Simulation summary

- bare ZrN(100), ordered monolayer of the amine C18H39N (R-NH2 → RNH2*, R = octadecyl), 4.77 molecules per nm², 1 per cell: BEEF-vdW on rev-vdW-DF2 geometries (remark: not checked against measurements) per-molecule reaction energy ΔE_r (from the uncoated surface and gaseous reactant, ΔE_r < 0 favorable) -1.90 eV, work function Φ of the uncoated substrate 2.71 eV
- one NH₃ molecule on suspended single-layer hexagonal BN containing an 16-atom vacancy of four rings fused as in pyrene, with 10 edge atoms each passivated by a single H, the relaxed defect's two sides differ, and one is called the upper, in its physisorption well on the way out below: r2SCAN+rVV10 theoretical band gap at Γ for a periodic sheet of 122 atoms 4.93 eV
- SiO(C₆H₅O)(OH)₂⁻ (aq), tetrahedral, singlet, ligand bound by 1 phenolic O; ligand, in any protonation state: phenolate: B3LYP-D4/C-PCM with 12 explicit outer waters mean Si–O(phenolic) bond length 1.675 Å, average Si=O bond length 1.585 Å, average Si–OH bond length 1.647 Å, number of H-bonds donated to outer-shell waters 2, H-bond count with outer waters (solute as acceptor) 5
- hydroxylated monoclinic HfO2(001), with 7.6 bridging OH per nm², then modified (OH replaced by Cl: 1.9 per nm²), recoil ejection of HfCl from the surface, kick along the outward normal to the group HfCl as a whole, which has 5 Hf-O bonds to the surface and whose Hf lies 2.25 Å below the highest atom, 1.06 nm² cell at 0 K, one trajectory after a recoil of 20.37 eV: r2SCAN molecular dynamics (remark: may be off, as the trajectory didn't conserve energy well) polar emission angle of HfClO(OH) on clearing the surface 26 degrees, lateral KE of the ejected HfClO(OH) as it comes clear 0.69 eV, rotational and vibrational kinetic energy of HfClO(OH) on leaving the surface 1.28 eV, kinetic energy of the substrate when the HfClO(OH) group clears the surface 3.33 eV, max atomic displacement (slab atoms, at the time of HfClO(OH) escape) 3.38 Å
- gaseous NbFCl, name: chlorofluoroniobium: binary-encounter-Bethe (BEB) theory on G0W0 levels//ωB97X-D3(BJ) (remark: not checked against measurements) Maxwell-averaged electron ionisation rate coefficient ⟨σv⟩ at T_e = 2 eV 4.7e-16 m³/s, Maxwell-averaged electron ionisation rate coefficient ⟨σv⟩ at T_e = 3 eV 3.1e-15 m³/s, Maxwell-averaged electron ionisation rate coefficient ⟨σv⟩ at T_e = 5 eV 1.7e-14 m³/s, Maxwell-averaged electron ionisation rate coefficient ⟨σv⟩ at T_e = 10 eV 7.7e-14 m³/s
- diamond (carbon), Al_C–Cᵢ pair, charge -2, Cs symmetry, local vibrational mode: the highest of 5 found about its light atoms, mainly a stretch of C-C: DFT-r2SCAN (remark: the defect has a further local mode, which wasn't calculated) harm. freq. 1850 cm-1, harmonic frequency with ¹³C substituted for ¹²C at the defect C atom 1814 cm-1, harmonic wavenumber for ¹²C → ¹³C substitution at a site 1.32 Å from the C atom of the defect 1819 cm-1
- WCl6 adsorbed on Si-terminated tetragonal WSi2(112) precovered with 3.2 N(CH3)2 per nm², 1.24 nm² cell: optB88-vdW//rev-vdW-DF2 (remark: the same calculation in rev-vdW-DF2 missed its lab check on clean surfaces; it may split as it lands; an adsorbed state may be short-lived) coverage-induced change in adsorption energy from the clean surface (positive if weaker) 0.01 eV
- gaseous WHCl2, name: dichlorohydridotungsten: binary-encounter-Bethe (BEB) theory on G0W0 levels//ωB97X-D3(BJ) (remark: not checked against measurements) maximum total electron-impact ionization cross section 13.0 Å², electron impact energy at maximum σ_ion 66 eV